DFT results

According to PBEsol ΔSCF on r2SCAN+rVV10 geometries, an O atom (bonded to Mo) of intact adsorbed MoO2Cl2 on bare wurtzite ZnO(10-10) (coverage 0.75 per nm²) (remark: not checked against measurements; partly dissociated, with a bond stretched by over 18%; at best metastable, as a reacted form is lower; less sure, as electrons probably drifted into a level that the hole pulls down) has an O 1s BE shift (reference: O attached to Mo in MoO₂Cl₂ vapor) of -1.97 eV. According to PBEsol on r2SCAN geometries, interstitial silver (Agᵢ) diffusion in orthorhombic SiTi (Pnma) (axes b < c < a) (remark: not checked against measurements) has a migration energy along [010] of 1.74 eV, an Em (3D) of 2.12 eV, a transition-state solution energy of Ag, highest saddle, vs. elemental bulk Ag of 6.73 eV, an energy of the true interstitial relative to the lowest-energy configuration, in which it occupies a host site of 0.18 eV and a diffusion barrier between interstitial sites, excluding paths that rest on a host atom's site of 1.56 eV. At the DD-PBE0 on HSE06 geometries level, Nb on Zr's site in monoclinic ZrO2 (P21/c) (charge 0, spin 1/2, about C1 symmetry, nucleus: Zr with 7 O at 2.04 to 2.28 Å, 3.32 Å from the atom with the most spin) (remark: not checked against measurements) shows a ⁹¹Zr nuclear quadrupole coupling constant (NQCC) of -22.9 MHz. At the r2SCAN+rVV10 level, initially clean monoclinic WO₃(001) with 1.8 O per nm² each replaced by 2 Cl (1.08 nm² cell) shows a number of cleaved back bonds in the supercell of 0. According to r2SCAN+rVV10, the reaction O-H* + Si2Cl6 → O-Si(SiCl3)Cl2* + HCl (first ligand exchange; SiCl3 = trichlorosilyl) on GaN(0001), with OH on three in four of the top Ga atoms and H2O on the rest (1.05 nm² cell) (remark: not checked against measurements; the polar slab has an unscreened field) has an energy of the separated products relative to the separated reactants of -0.64 eV. At the rev-vdW-DF2 level, the reaction Rh(acac)(cod)* → Rh(cyclo[CH2CH2CHCHCH2CHCHCH])(acac)* + H* on Rh(211) precovered with 1.1 acac per nm² (1.78 nm² cell, acac: acetylacetonate, cod: 1,5-cyclooctadiene) (remark: this method missed its lab check on clean surfaces' barriers) shows an Ea from the adsorbed reactant of 0.50 eV and a transition-state energy referenced to the vapour-phase reactant of -2.99 eV. At the r2SCAN molecular dynamics level, one impact of a neutral 75 eV Ar atom on Cl-Si(100)(2×1) with one Si-Cl bond on each dimer atom (incident along the normal, aimed at a point 0.1 Å from the highest atom, which is Cl, on a line that passes 0.10 Å from Cl 1.9 Å above the top and 0.67 Å from Si at the top, slab at 0 K, depths below the host's highest atom, negative above it) (remark: one trajectory, not a mean) shows a projectile kinetic energy Ek at time 0.7 fs of 75.01 eV, a projectile kinetic energy Ek at time 4.1 fs of 74.94 eV, a projectile kinetic energy Ek at time 7.5 fs of 73.92 eV, a projectile kinetic energy Ek at time 11 fs of 66.77 eV, a projectile kinetic energy Ek at time 15 fs of 30.93 eV and a projectile kinetic energy Ek at time 16 fs of 17.85 eV. According to r²SCAN, an O atom (bonded to 3 In and 1 Zn; 3.23 Å from the defect) at interstitial H (charge -1; as a hydroxyl; nearest metals Zn at 2.3 Å, Zn at 2.6 Å, In at 2.7 Å, In at 2.7 Å and In at 3.0 Å) in amorphous In-Zn oxide (In:Zn = 5:1) (remark: such values missed their lab check; a learned potential made the glass; it may ionize in a larger cell; metals trap two of the electrons, and in HSE06 such forms are almost never as stable as charge +1; includes a lasting rearrangement of the glass) has a ¹⁷O quadrupolar coupling constant C_Q of 1.93 MHz and a η (EFG) of 0.77. At the HSE06 on r2SCAN geometries level, an O atom (bonded to 2 In and 2 Ga at 1.90 to 2.29 Å) in amorphous ternary oxide containing indium and gallium in a mole ratio of 2 to 1 (defect-free, quenched sample 5) (remark: such values missed their lab check; a learned potential made the glass) shows a ¹⁷O quadrupolar coupling constant C_Q of 2.47 MHz. At the transition-state theory on HSE06-D3(BJ)//r2SCAN+rVV10 level, the etch step (*O)SiCl3 + HF(g) → *OH + SiCl3F(g) (HF breaking the last Si-O back bond; once the site has reacted with 2 HCl) on (101) face of low cristobalite (SiO₂) bearing 4.9 Cl atoms per nm² (1.63 nm² cell) (remark: r2SCAN+rVV10 missed its lab check on barriers) shows a log10 of the reaction rate per free site in s⁻¹ from the gas phase at 1 Torr and 25 °C of -8.2, a log10 of the reaction rate per free site in s⁻¹ from the gas phase at 1 Torr and 250 °C of -3.8, a log10 of the reaction rate per free site in s⁻¹ from the gas phase at 1 Torr and 600 °C of -1.3, a log10 of the rate constant in s⁻¹ for reaction from the adsorbed state at 25 °C of -0.9 and a log10 of the rate constant in s⁻¹ for reaction from the adsorbed state at 250 °C of 4.8. At the optB88-vdW//rev-vdW-DF2 level, the reaction TiCpCl3* → Ti(cyclo[CCHCHCHCH])Cl3* + H* on Al-terminated γ-TiAl(110) precovered with 6.6 H per nm² (1.37 nm² cell) (remark: the same calculation in rev-vdW-DF2 missed its lab check on clean surfaces' barriers; the layer has a lower arrangement that the search missed; counts from the reactant's rearranged layer; the top may be too high, as its layer is in a higher form than the reactant's) shows a transition-state energy referenced to the vapour-phase reactant of -0.60 eV. At the optB88-vdW//rev-vdW-DF2 level, the reaction Ir(cod)* + O* → Ir(cyclo[CH₂CH₂CHCHCH₂CHCHCH])* + OH* on Ir(100) (cod: 1,5-cyclooctadiene) (remark: the same calculation in rev-vdW-DF2 missed its lab check) shows an E_act vs. separately adsorbed reactants of 1.12 eV. At the PW6B95-D3(BJ)//ωB97X-D3(BJ) level, the product complex of the gas-phase protolysis RuOF4 + HN(CH3)2 → RuO(N(CH3)2)F3 + HF (singlet) (remark: not checked against measurements) shows a H(298 K) − ΣH(free reactants, 298 K) of -141.7 kJ/mol. At the r2SCAN+rVV10 level, a surface Si atom (bonded to Si and 2 Ge, and to In of the adsorbate; 0.4 Å below the adsorbate-free surface's top heavy atom) beside reacted InMe3 (split into CH3In (on Ge and Si), CH3 (on Ge) and CH3 (on Si)) on clean Si₀.₅Ge₀.₅(100)-p(2×2) with buckled dimers (coverage 0.82 per nm²) (remark: one random arrangement of the alloy; other products may be lower) shows a Si-Si bond distance of 2.38 Å, a shortest Si–Ge bond length of 2.44 Å, a longest Si–Ge bond length of 2.46 Å and a Si–In bond length to the adsorbate of 2.63 Å. According to PBEsol on r2SCAN geometries, K on Ta's site in amorphous TaC (mean over sites) (remark: not checked against measurements; a learned potential made the glass) has a substitutional formation energy referenced to bulk K and bulk Ta of 4.64 eV. According to optB88-vdW//rev-vdW-DF2, MoO2(acac)2 adsorbed on Mo(321) precovered with 1.2 acac per nm² (1.67 nm² cell, acac: acetylacetonate) (remark: the same calculation in rev-vdW-DF2 missed its lab check on clean surfaces; an adsorbed state may be short-lived) has a change in adsorption energy relative to the clean surface (positive = weaker binding) of 0.86 eV. At the HSE06 ΔSCF on r2SCAN geometries level, a Ga atom (neighbours O at 1.78, 1.82 and 1.88 Å; H at 1.67 Å; nearest metal Ga at 2.93 Å; 1.67 Å from the defect) at an O vacancy holding one H (charge +1; as H on metal; the missing O was bonded to 2 Ga; nearest metals Ga at 1.8 Å, Ga at 2.0 Å, Ga at 2.7 Å, In at 3.3 Å and In at 3.6 Å) in amorphous ternary oxide containing indium and gallium in a mole ratio of 1 to 2 (remark: not checked against measurements; a learned potential made the glass; without the cell's charged background, about 0.2 eV higher per unit of positive charge) shows a Ga 2p binding energy relative to the average for gallium in the defect-free film of 0.50 eV. At the HSE level, Si on Y's site in cubic Y2O3 (Ia-3) (charge 0, spin 1/2, on the Y site with 6 O at a mean 2.28 Å, about C1 symmetry, nucleus: O with 1 Si at 1.66 Å and 3 Y at 2.52 to 2.75 Å, 2.65 Å from the atom with the most spin) (remark: this charge is never the stable one) shows a p contribution to the site's PAW-sphere spin magnetisation of 0.007 electrons. At the r²SCAN level, an In atom (bonded to 6 O at 2.09 to 2.23 Å) in amorphous In-Ga-Zn-O (In:Ga:Zn = 3:2:1) (defect-free, quenched sample 4) (remark: such values missed their lab check, which had only other elements; a learned potential made the glass) shows a ¹¹⁵In quadrupole coupling C_Q (eQV_zz/h) of -177 MHz and a η (EFG) of 0.83. At the rev-vdW-DF2//r2SCAN+rVV10 level, the reaction Ti(NMe2)4 → Ti(NMe2)3* + NMe2* (dissociative adsorption) on pristine Co(0001) surface (0.84 nm² cell) (remark: r2SCAN+rVV10 missed its lab check on barriers; crowded by its periodic images) shows an Ea (relative to the adsorbed state) of 0.47 eV, an ETS relative to separated reactants of -1.30 eV, a backward reaction barrier of 0.38 eV and an energetic span δE, max(Ej − Ei) with state j after state i of 0.47 eV. According to HSE, interstitial H near the interface of HfO2 on In-terminated InAs(001) (6.2 Å into the InAs from interface 1, the upper cation-terminated (001) face of InAs against HfO2, bonded to 1 As at charge +1, bonded to 1 In at charge -1) (remark: one site in one model; one charge is only metastable; this method missed its lab check; includes rebonding) has a Franck–Condon (vertical) charge transition level, 0 → +1, above the InAs valence band edge of 0.42 eV, an energy gained by relaxing the defect in charge state +1 from the geometry of charge state 0 of 0.76 eV and a mass-weighted distortion ΔQ (+1/0) of 9.7 amu^½ Å. At the HSE06 on r2SCAN geometries level, an O atom (bonded to 3 Ga; 3.87 Å from the defect) at interstitial H (charge -1; as H on metal; nearest metals Ga at 1.6 Å, Ga at 2.3 Å, Ga at 2.4 Å, Ga at 2.9 Å and In at 3.2 Å) in amorphous ternary oxide containing indium and gallium in a mole ratio of 1 to 5 (remark: such values missed their lab check; a learned potential made the glass; usually not the lowest form at this charge) shows a ¹⁷O quadrupolar coupling constant C_Q of 6.78 MHz. According to HSE06 ΔSCF on r2SCAN+rVV10 geometries, a C atom (bonded to 4 C; one of 2 alike) of intact adsorbed 2,2,6,6-tetramethyl-3,5-heptanedione (enol) on hydroxylated (1̄11) surface of monoclinic HfO₂ with 2.3 terminal and 2.3 bridging OH groups per nm² (coverage 0.57 per nm²) (remark: its lab check passed, but had no case like this; at best metastable, as a reacted form is lower) has a C 1s core-level binding energy (CLBE, from the surface's pre-adsorption vacuum level, aligned to one measured peak) of 290.96 eV. At the r2SCAN on HSE06 geometries level, a substitutional beryllium impurity at the indium site in cubic In₂O₃ (charge 0, spin 1/2, on the In site with 6 O at a mean 2.19 Å, about C1 symmetry, nucleus: In with 6 O at 2.13 to 2.28 Å, 4.75 Å from the atom with the most spin) (remark: a lower, rearranged state exists) shows an e²Qq/h of ¹¹⁵In of -83.9 MHz and a N↑ − N↓ in the atom's Voronoi cell of 0.001 electrons. At the HISS + transition-state theory with a kT/h prefactor level, an O vacancy near the interface of orthorhombic Hf₀.₅Zr₀.₅O₂(100) on amorphous Al₂O₃ (0.8 Å into the orthorhombic Hf0.5Zr0.5O2 from interface 1, total charge +1, reaction: H in the O vacancy → the vacancy + H on a nearby anion) (remark: one path at one site in one model; a higher saddle may be missing; not checked against measurements) shows a base-10 logarithm of the zero-point-corrected forward rate in s⁻¹ at 125 °C of -37.4 and a base-10 logarithm of the zero-point-corrected forward rate in s⁻¹ at 400 °C of -16.6. According to ωB97M-V/SMD//B3LYP-D4, the reaction of HBr with In(OH)₂(H₂O)–NH₂ (model compound for InN) that cleaves the In–N linkage in aqueous solution (3 further explicit waters, etchant at 1 mol/L, its parts already together, a path on which the metal first binds the new group) (remark: this method missed its lab check; the metal has fewer neighbors than in many solids, so may react far more easily than its film; the metal may hold too few waters; ωB97M-V's barriers on metals are below measured ones) has a Gibbs free energy of activation ΔG‡ at 25 °C for the greatest climb from the reactants or any previously reached minimum of 46.8 kJ/mol and a base-10 logarithm of the per-bond Eyring rate in s⁻¹ at 25 °C and a pre-associated etchant concentration of 1 mol L⁻¹ of 4.6. According to GGA-PBEsol, the band of the rock of CH3 bonded to N (mixed with the umbrella of CH3 bonded to Si; the highest in wavenumber of 4 such; one mode per cell) at the reacting site before the step O-H* + O-SiMe2(NMe2)* → (O)2SiMe2* + HNMe2 (earlier: SiMe2(NMe2)2 binds at O-H and loses NMe2 as HNMe2) on OH-terminated amorphous InGaZnO₄ (6.9 OH nm⁻²) (1.2 nm² cell) (remark: not checked against measurements; one small patch, and a learned potential made the glass) has an IR intensity per cell with the field normal to the surface of 0.1 km/mol. According to r²SCAN, F on O's site next to Ge on Ga's site in beta-Ga2O3 (C2/m) (charge 0, on the O site with 3 Ga at 1.84 to 1.94 Å and the Ga site with 4 O at 1.84 to 1.87 Å) has an atoms-in-molecules (AIM) charge of one gallium atom 4.2 Å from the defect's center of 1.99 e, an atoms-in-molecules (AIM) charge of one oxygen atom 4.5 Å from the defect's center of -1.31 e and an atoms-in-molecules (AIM) charge of one oxygen atom 5.6 Å from the defect's center of -1.31 e. At the HSE06 on r2SCAN geometries level, an H atom (neighbours In at 1.95 Å (which has 5 O), In at 2.03 Å (5 O); nearest O at 2.72 and 2.76 Å) at an O vacancy holding two H (charge +2; as one H on metal and a hydroxyl; the missing O was bonded to 4 In; nearest metals In at 2.1 Å, In at 2.3 Å, In at 2.5 Å, In at 2.6 Å and Ga at 3.3 Å) in amorphous In-Ga-Zn oxide (In:Ga:Zn = 4:1:1) (remark: such values missed their lab check, which had only other elements; a learned potential made the glass) shows a NQCC C_Q for ²H of -0.027 MHz and a η (EFG) of 0.65. At the r²SCAN level, N_O + H near the interface of amorphous Al₂O₃ on amorphous InGaZnO₄ (6.6 Å into the amorphous InGaZnO4 from interface 2) (remark: one site in one model; a metastable level in HSE06; the glass itself may hold the carrier; the passivant doesn't stay bonded at the defect; includes a wider rearrangement of the stack; the same calculation in HSE06 missed its lab check) shows a +1/0 trap level above the valence band edge of amorphous InGaZnO₄ of 0.18 eV. At the HSE06 ΔSCF on r2SCAN geometries level, a substitutional magnesium impurity at the indium site neighboring a phosphorus-on-indium antisite in zinc blende InP (F4̄3m) (charge -1, atom: Mg with 4 P at 2.49 to 2.59 Å, part of the defect) (remark: such values missed their lab check, which had only other elements; one k-point can split like atoms by about 0.3 eV; the frozen core may make Mg's shifts 10 to 20% too large) shows a Mg 2p core-level shift with respect to Mg_In in the -1 charge state of 0.28 eV. At the transition-state theory on r2SCAN+rVV10 with PBEsol's prefactor level, an isolated Sb adatom on Zr(0001) (remark: this method missed its lab check on barriers; the slab's magnetism may be an artefact) shows a hopping rate per path in the easiest direction at 25 °C of 8.7e+10 s⁻¹.